Calculations on Co on In's site in bixbyite In2O3 in Ia-3 (on the In site with 6 O neighbours at a mean 2.18 Å, net spin 4 μB at charge 0 and 3 μB at charge -1) with HISS (remark: the host also self-traps holes; such values missed their lab check) yield a vertical photoluminescence energy for hole capture at charge -1 of 1.17 eV and a vertical photoionisation energy for hole release from charge state 0 of 3.19 eV.
With DD-r2SCAN, we obtain for the In-Nb pair (In<sub>Hf</sub>–Nb<sub>Hf</sub>) in monoclinic HfO<sub>2</sub> in P2<sub>1</sub>/c (net magnetization 0 μB (q = 0), 1 μB (q = -1)) (remark: the host also self-traps holes; such values missed their lab check) a vertical photoluminescence energy for hole capture at charge -1 of 3.42 eV and a vertical photoionisation energy for hole release from charge state 0 of 5.34 eV.
Calculations on an Y vacancy defect (Vac<sub>Y</sub>) in cubic Y<sub>2</sub>O<sub>3</sub> in Ia-3 (Y site type: 6 × O at mean 2.28 Å, spin polarization 0 μB at q = -1 and 1 μB at q = -2, metastable minimum used for q = -1) with HSE06 hybrid DFT (remark: one charge is never the lowest (negative U); a lower electronic state was found; one charge would lose its carrier to a band; such energies were too low in their lab check) yield a vertical optical emission energy, conduction band to defect, charge -1 before capture of 4.88 eV.
With HISS, we obtain for vanadium (V, which isn't a vacancy) on Ti's site in anatase TiO2 in I41/amd (net spin 1 μB at charge +2 and 0 μB at charge +1) (remark: the same atoms are lower as another defect; such values missed their lab check) a vertical optical emission energy, conduction band to defect, charge +2 before capture of 1.58 eV.
Calculations on Sn on Zr's site in monoclinic ZrO2 in P21/c (net spin 0 μB at charge 0 and 1 μB at charge -1) with HSE06 hybrid DFT (remark: one charge is never the lowest (negative U); the host also self-traps holes; such energies were too low in their lab check) yield a vertical photoluminescence energy for hole capture at charge -1 of 3.34 eV.
With r2SCAN meta-GGA, we obtain for the Sc-C pair (Sc<sub>Si</sub>–C<sub>i</sub>) in 4H-SiC in P6<sub>3</sub>mc (Si k-site, spin moment 1 μB at q = 0, 0 μB at q = -1, not the ground-state structure at q = -1 but a metastable one) (remark: such energies were too low in their lab check) a vertical optical emission energy, conduction band to defect, charge 0 before capture of 0.38 eV, a vertical optical transition energy for electron ionization at q = -1 of 1.44 eV, a vertical photoluminescence energy for hole capture at charge -1 of 1.16 eV and a vertical photoionisation energy for hole release from charge state 0 of 2.23 eV.
With DD-r2SCAN, we obtain for the Ge-Si pair (Ge<sub>Si</sub>–Si<sub>i</sub>) in c-Si (net spin moment: 1 μB for charge +1, 0 μB for charge 0, metastable defect configuration for charge 0) (remark: one charge is never the lowest (negative U); it has rearranged away from the named sites; such values missed their lab check) a vertical optical emission energy, conduction band to defect, charge +1 before capture of 0.23 eV, a vertical optical transition energy for electron ionization at q = 0 of 0.92 eV, a vertical photoluminescence energy for hole capture at charge 0 of 0.23 eV and a vertical photoionisation energy for hole release from charge state +1 of 0.91 eV.